With r²SCAN + T-matrix and Boltzmann transport, we obtain for a vacancy on O's site in ZnInGaO4 [R3m] (ordered model, (1 Ga + 3 Zn)-coordinated O site, neutral, 1e20 defects/cm³, 300 K, relaxation-time approximation) (remark: this method missed its lab check; the real, disordered material conducts heat much less well; a lower structure may have been missed; this charge state may not be the stable one) a phonon mean free path (below which 50% of the heat is carried) of 200 nm.